Simulation summary

## clean (100) surface of CaO, reaction Ca* + 2 CH3OH(g) → Ca vacancy holding 2 H + Ca(OCH3)2(g) at a top Ca atom (originally bonded to 5 O), in-plane supercell area: 1.37 nm2
r²SCAN+rVV10 results
remark: this method missed its lab check on which materials etch
overall reaction energy per atom removed: 1.96 eV